Task: estimate the r2SCAN, for the best-conducting or the mean polarisation result for Ba10Au5Al (Fmm2) (remark: above a zero of ε1 at 3.60 eV that is too damped to count).
Answer: first plasmon energy Ep (best-conducting or mean polarisation) 8.03 eV

Task: estimate the r2SCAN, for the best-conducting or the mean polarisation result for Ba2Ag7 (Cmcm) (remark: above a zero of ε1 at 4.29 eV that is too damped to count).
Answer: first plasmon energy Ep (best-conducting or mean polarisation) 7.67 eV

Q: What does r2SCAN+rVV10, for the best-conducting or the mean polarisation give for Li15Mg9Pd11AgSn12 (P3m1)?
A: The first plasmon energy Ep (best-conducting or mean polarisation) is 2.16 eV.

Q: What does r2SCAN, for the best-conducting or the mean polarisation give for GaSnSe (P-3m1) (remark: above a zero of ε1 at 1.06 eV that is too damped to count)?
A: The first plasmon energy Ep (best-conducting or mean polarisation) is 14.87 eV.

Task: estimate the r2SCAN+rVV10, for the best-conducting or the mean polarisation result for AlSi2Se6 (I-42d) (wavelength: 555, thickness: 200) (remark: above a zero of ε1 at 0.98 eV that is too damped to count).
Answer: first plasmon energy Ep (best-conducting or mean polarisation) 18.47 eV

Q: What does r2SCAN, for the best-conducting or the mean polarisation give for CaNd3Te4 (I4/mmm)?
A: The first plasmon energy Ep (best-conducting or mean polarisation) is 1.86 eV.

Task: estimate the r2SCAN, for the best-conducting or the mean polarisation result for LiSr2Ge6 (Amm2) (remark: above a zero of ε1 at 4.26 eV that is too damped to count).
Answer: first plasmon energy Ep (best-conducting or mean polarisation) 14.16 eV

Q: What does r2SCAN, for the best-conducting or the mean polarisation give for Cu2In9O2N6 (I-4m2) (remark: above a zero of ε1 at 1.21 eV that is too damped to count)?
A: The first plasmon energy Ep (best-conducting or mean polarisation) is 14.57 eV.